Simulation summary

monoclinic ordered CaAuMg0.5Zn1.5Ga (space group C2) was studied in PBEsol, where its compression modulus equals 64 GPa.
The point defect Cu_Mg (site 3 of 3) in monoclinic Ca2Mg9La (space group C2/m) (sublattice concentration 1/27) was studied in r²SCAN, where its near-Fermi-level density of states (DOS, window half-width ≈ 0.4 eV) equals 0.615 states/eV per atom.